Pd₂ScZn₂ (C2/m, monoclinic) by DFT-LDA => DOS within ~0.2 eV of EF 0.397 states/eV per atom
ZnAgMg (Imma, orthorhombic) by mBEEF => DOS within ~0.2 eV of EF 0.250 states/eV per atom
LaSrGe₄ (I4̄m2, tetragonal) by DFT-LDA => DOS within ~0.2 eV of EF 0.413 states/eV per atom
Ga₂Ti₂La (I4/mmm, tetragonal) by GGA-PBEsol => DOS within ~0.2 eV of EF 1.149 states/eV per atom, degree of spin polarisation around EF 7.52 %, largest local magnetic moment (spin contribution) 0.569 Bohr magnetons, intraband plasma frequency ωp (isotropic average) 3.678 eV, Drude plasma frequency for light polarized in the basal plane 3.229 eV, bare c-axis plasma frequency ωp,c 4.441 eV
CuPdCa₂ (Fm3̄m, cubic) by revTPSS => DOS within ~0.2 eV of EF 0.463 states/eV per atom, Fermi-surface average of vF 6.736 10⁵ m/s
Al₃PdMg₃Ge₂ (P6̄2m, hexagonal) by WC => DOS within ~0.2 eV of EF 0.194 states/eV per atom
GaSrB₂O₆ (R3̄, rhombohedral), (0001) in-plane biaxial strain of +0.5% by MVS => DOS within ~0.2 eV of EF 0.738 states/eV per atom
InEr₃C (Pm3̄m, cubic), constrained to the Er₃InO lattice by r²SCAN => DOS within ~0.2 eV of EF 0.761 states/eV per atom, degree of spin polarisation around EF -84.66 %, largest local magnetic moment (spin contribution) 2.902 Bohr magnetons
ordered Hf₀.₇₅Ti₀.₂₅Ir (Imm2, orthorhombic) by HSE => DOS within ~0.2 eV of EF 0.334 states/eV per atom
GaCu₅ (Cmmm, orthorhombic) by HSE => DOS within ~0.2 eV of EF 0.228 states/eV per atom
CoRu₄Mo (R3, rhombohedral), (0001) in-plane biaxial strain of +1.6% by DFT-LDA => DOS within ~0.2 eV of EF 1.203 states/eV per atom
Ru4RhAl5 (P4/mmm) by r2SCAN-L => DOS within ~0.2 eV of EF 0.668 states/eV per atom
Ta2Mo2CN3 (Pm) by r²SCAN => DOS within ~0.2 eV of EF 0.254 states/eV per atom
NbMo₃N₄ (I4/mmm, tetragonal) by HISS => DOS within ~0.2 eV of EF 0.425 states/eV per atom
Zr₃S₃Se₂Te (P3m1, trigonal), (0001) in-plane biaxial strain of -0.8% by DFT-LDA => DOS within ~0.2 eV of EF 0.212 states/eV per atom, strain energy Es 1.411 meV/atom, average in-plane stress (σxx + σyy)/2 (tensile > 0) -1.217 GPa
Sn₄CdTe₅ (I4/mmm, tetragonal) by optB88-vdW => DOS within ~0.2 eV of EF 0.129 states/eV per atom
ZnNi₂Pt (I4̄m2, tetragonal) by GGA-PBEsol => DOS within ~0.2 eV of EF 1.151 states/eV per atom, Fermi-surface average of vF 2.216 10⁵ m/s, degree of spin polarisation around EF -54.86 %, Voigt–Reuss–Hill shear modulus 70.15 GPa, E_Hill 189.4 GPa, C11 260.3 GPa
AuMoTi₂ (P4/mmm, tetragonal) by GGA-PBEsol => DOS within ~0.2 eV of EF 0.846 states/eV per atom, Fermi-surface average of vF 3.305 10⁵ m/s, Voigt–Reuss–Hill shear modulus 47.72 GPa, E_Hill 131.2 GPa, C11 265.1 GPa, C12 143.1 GPa
Zn₃AuPt₂ (P4/mmm, tetragonal), under 3 GPa pressure by r²SCAN => DOS within ~0.2 eV of EF 0.246 states/eV per atom
Ni2Al3 (P63/mmc) by HSEsol => DOS within ~0.2 eV of EF 0.330 states/eV per atom
Ag₂CuAu₃ (C2/m, monoclinic), -1.5% uniaxial strain parallel to [010] by WC => DOS within ~0.2 eV of EF 0.260 states/eV per atom
AgBaGe (P4/nmm, tetragonal) by WC => DOS within ~0.2 eV of EF 0.740 states/eV per atom
Re₃N (P6̄m2, hexagonal) by WC => DOS within ~0.2 eV of EF 0.433 states/eV per atom, Fermi-surface average of vF 6.191 10⁵ m/s
half-Heusler NiMgSb (F4̄3m, cubic) by HSE => DOS within ~0.2 eV of EF 0.376 states/eV per atom, Fermi-surface average of vF 8.612 10⁵ m/s